Within r2SCAN+rVV10, Ba8Pd3Pt (R-3m, no. 166) is found to have a per-atom electron population of the occupied Ba(5p) states of 6.0, a centroid of the occupied Ba 5p PDOS (EF = 0) of -14.26 eV, a per-atom electron population of the occupied Pd(4d) states of 9.7, a centroid of the occupied Pd 4d PDOS (EF = 0) of -2.99 eV, a per-atom electron population of the occupied Pt(5d) states of 9.5 and a centroid of the occupied Pt 5d PDOS (EF = 0) of -3.10 eV.

Within r²SCAN, Zr4Rh7Ge6 (Im-3m, no. 229) is found to have a per-atom electron population of the occupied Ge(4p) states of 2.9 and a centroid of the occupied Ge 4p PDOS (EF = 0) of -4.04 eV.

Zr6C5O (C2/m, no. 12) was studied in r²SCAN, where its per-atom electron population of the occupied Zr(4d) states equals 2.7, its centroid of the occupied Zr 4d PDOS (EF = 0) equals -3.82 eV, its per-atom electron population of the occupied C(2p) states equals 3.3, its centroid of the occupied C 2p PDOS (EF = 0) equals -3.17 eV, its per-atom electron population of the occupied O(2p) states equals 4.9 and its centroid of the occupied O 2p PDOS (EF = 0) equals -6.27 eV.

KPdBrF2 (Cmcm) was studied in r²SCAN, where its per-atom electron population of the occupied K(3p) states equals 6.0, its centroid of the occupied K 3p PDOS (EF = 0) equals -12.39 eV, its per-atom electron population of the occupied Pd(4d) states equals 8.6, its centroid of the occupied Pd 4d PDOS (EF = 0) equals -2.62 eV, its per-atom electron population of the occupied Br(4p) states equals 5.2 and its centroid of the occupied Br 4p PDOS (EF = 0) equals -3.94 eV.

Ca2CoCu3Ge4 (P-4m2, no. 115) was studied in r²SCAN, where its per-atom electron population of the occupied Ge(4p) states equals 3.4 and its centroid of the occupied Ge 4p PDOS (EF = 0) equals -3.15 eV.

Within r2SCAN+rVV10, LiTlPu2Te4 (Cm) is found to have a per-atom electron population of the occupied Tl(6s) states of 1.9, an occupied Tl 6s band centre relative to the VBM of -4.54 eV, a per-atom electron population of the occupied Tl(6p) states of 1.0, a per-atom electron population of the occupied Pu(6d) states of 2.1, a per-atom electron population of the occupied Pu(5f) states of 5.4 and an occupied Pu 5f band centre relative to the VBM of -0.70 eV.

C24H32CuN8O4S2 (P-1, no. 2) was studied in r2SCAN+rVV10, where its per-atom electron population of the occupied C(2p) states equals 2.7, its occupied C 2p band centre relative to the VBM equals -5.19 eV, its per-atom electron population of the occupied O(2p) states equals 4.7, its occupied O 2p band centre relative to the VBM equals -3.22 eV, its per-atom electron population of the occupied S(3p) states equals 4.3 and its occupied S 3p band centre relative to the VBM equals -1.71 eV.

Ti2VGa (P42/mmc, no. 131) was studied in r²SCAN, where its per-atom electron population of the occupied Ti(3d) states equals 2.9, its centroid of the occupied Ti 3d PDOS (EF = 0) equals -1.36 eV, its per-atom electron population of the occupied V(3d) states equals 3.9, its centroid of the occupied V 3d PDOS (EF = 0) equals -1.39 eV, its per-atom electron population of the occupied Ga(4s) states equals 1.2 and its centroid of the occupied Ga 4s PDOS (EF = 0) equals -7.05 eV.

Within r²SCAN, Sr2Pd4SnAs3 (P-4m2) is found to have a per-atom electron population of the occupied Pd(4d) states of 9.3, a centroid of the occupied Pd 4d PDOS (EF = 0) of -3.28 eV, a per-atom electron population of the occupied Sn(5s) states of 1.5, a centroid of the occupied Sn 5s PDOS (EF = 0) of -7.38 eV, a per-atom electron population of the occupied Sn(5p) states of 2.7 and a centroid of the occupied Sn 5p PDOS (EF = 0) of -3.16 eV.

Within r²SCAN, La3GaSi (P21/m, no. 11) is found to have a per-atom electron population of the occupied Ga(4p) states of 2.1, a centroid of the occupied Ga 4p PDOS (EF = 0) of -1.48 eV, a per-atom electron population of the occupied Si(3p) states of 2.8 and a centroid of the occupied Si 3p PDOS (EF = 0) of -1.99 eV.

Within r²SCAN, ScPtSi2 (Pnma, no. 62) is found to have a per-atom electron population of the occupied Sc(3d) states of 1.9, a centroid of the occupied Sc 3d PDOS (EF = 0) of -2.17 eV, a per-atom electron population of the occupied Pt(5d) states of 8.9, a centroid of the occupied Pt 5d PDOS (EF = 0) of -4.61 eV, a per-atom electron population of the occupied Si(3p) states of 2.9 and a centroid of the occupied Si 3p PDOS (EF = 0) of -3.52 eV.

ZrCu9In2 (R-3m, no. 166) was studied in r²SCAN, where its per-atom electron population of the occupied Zr(4d) states equals 3.2, its centroid of the occupied Zr 4d PDOS (EF = 0) equals -2.32 eV, its per-atom electron population of the occupied Cu(3d) states equals 9.7, its centroid of the occupied Cu 3d PDOS (EF = 0) equals -3.16 eV, its per-atom electron population of the occupied In(5s) states equals 1.2 and its centroid of the occupied In 5s PDOS (EF = 0) equals -6.01 eV.